Simulation summary

At the MACE-MPA-0 (machine-learned potential) level, SrRuO3 (I4/mcm) (+1.6% biaxial strain in the (001) plane, other dimensions held) shows an E_strained − E_unstrained of 6.547 meV/atom and an average in-plane stress (tensile positive) of 5.043 GPa.

According to SevenNet-l3i5 (machine-learned potential), SnSi4C5 (R3m) (+0.5% biaxial strain in the (0001) plane) has an E_strained − E_unstrained of 0.863 meV/atom and an average in-plane stress (tensile positive) of 2.396 GPa.

According to PBE, CdZnO2 (R3m) (+3% uniaxial strain along [0001], other dimensions held) has an E_strained − E_unstrained of 7.406 meV/atom and a tension-positive uniaxial stress of 5.625 GPa.

At the PBE level, MgGeO3 (Cm) (+3% shear strain between [010] and [100]) shows an E_strained − E_unstrained of 2.163 meV/atom and a shear stress of 2.040 GPa.

According to PBEsol, Yb2SO (P4/mmm) (+2% biaxial strain in the (001) plane) (remark: 4f levels left out) has an E_strained − E_unstrained of 9.313 meV/atom and an average in-plane stress (tensile positive) of 4.127 GPa.

At the PBEsol level, K3ZnH5 (I4/mcm) (-1.5% biaxial strain in the (001) plane) shows an E_strained − E_unstrained of 1.502 meV/atom and an average in-plane stress (tensile positive) of -0.526 GPa.

At the PBE+D3 level, CdZn3S2Te2 (Cmm2) (+1% biaxial strain in the (010) plane) shows an E_strained − E_unstrained of 1.430 meV/atom and an average in-plane stress (tensile positive) of 0.855 GPa.

According to PBE, HfTiO4 (Pnc2) (-2.4% biaxial strain in the (001) plane) has an E_strained − E_unstrained of 14.26 meV/atom and an average in-plane stress (tensile positive) of -7.936 GPa.

According to CHGNet 0.3.0+D3(BJ) (machine-learned potential), a nanosheet of HfSeO (+1% biaxial strain in its plane) has an E_strained − E_unstrained of 2.605 meV/atom and an average in-plane stress σ_2D (+ tensile, − compressive) of 1.155 N/m.

According to PBE, Y3InN4 (R-3m) (+2.4% biaxial strain in the (0001) plane, other dimensions held) has an E_strained − E_unstrained of 19.43 meV/atom and an average in-plane stress (tensile positive) of 8.601 GPa.

According to PBEsol, Fe4AsP (P4mm) (-2.4% biaxial strain in the (001) plane) (remark: doubtful) has an E_strained − E_unstrained of 11.72 meV/atom.

According to MACE-MPA-0 (machine-learned potential), Mn3FeSi4 (R3) (+1% uniaxial strain along [0001]) has an E_strained − E_unstrained of 1.014 meV/atom and a tension-positive uniaxial stress of 2.826 GPa.

At the PBEsol level, MoWO6 (Amm2) (-0.8% biaxial strain in the (001) plane) shows an E_strained − E_unstrained of 1.579 meV/atom and an average in-plane stress (tensile positive) of -2.290 GPa.

According to PBE+D3(BJ), WMoS2Se2 (P-6m2) (-1% uniaxial strain along [1-100]) has an E_strained − E_unstrained of 1.224 meV/atom and a tension-positive uniaxial stress of -2.130 GPa.

At the optB88-vdW level, ScInN2 (R-3m) (-3.6% biaxial strain in the (0001) plane) shows an E_strained − E_unstrained of 45.67 meV/atom and an average in-plane stress (tensile positive) of -17.41 GPa.

According to LDA, double perovskite Sr2MgWO6 (I4/m) (-0.5% uniaxial strain along [001]) has an E_strained − E_unstrained of 0.234 meV/atom and a tension-positive uniaxial stress of -1.122 GPa.